With rev-vdW-DF2, we obtain for TiCl4 adsorbed on bare Ru(0001) (coverage 0.99 per nm², intact) a shortest Ti(adsorbate)-Ru(surface) bond length of 2.20 angstrom.